Simulation summary

Compound, Case, Theory, Remark, (0/-1) charge transition level above the VBM of amorphous Si3N4 [eV]
dangling-bond center on nitrogen bonded to two silicon atoms in the interfacial region of SiO2 on Si3N4, "5.1 Å deep in a-Si3N4, measured from interface 1", DFT-HSE06, one site in one model; this method missed its lab check, 1.28